First-principles data

BeB2 [#194] | r2SCAN+rVV10 | density 2.62 g/cm³ | energy above competing phases 243 meV/atom | cohesive energy 5.36 eV/atom | states at Fermi level 0.03 per eV per atom [experiment: BeB2 (phase not stated): density 2.42 g/cm³ (theoretical density)]
Ba2AuCl2F3 [#67] | hybrid DFT (HSE06) | theoretical band gap 3.50 eV
Li2MoO4 [#70] | DFT (PBE) | theoretical least direct gap 4.43 eV
Os2SbAsTe2 [#4] | hybrid DFT (HSE06) | theoretical band gap 1.26 eV
Cs2WBr6 [#225] | r2SCAN+rVV10 | theoretical band gap 0.21 eV
MoCl4 [#13] | r2SCAN+U+rVV10 (remark: the magnetic order is undecided) | net moment 0.40 μB per atom
Lu3AuO6 [#12] | DFT (r2SCAN) | volume 13.6 Å³ per atom
Ca2CuO2Cl2 [I4/mmm], element: Cu | PBEsol+U+V (U and V by linear response) | largest moment of an atom by PBEsol+U+V 0.64 μB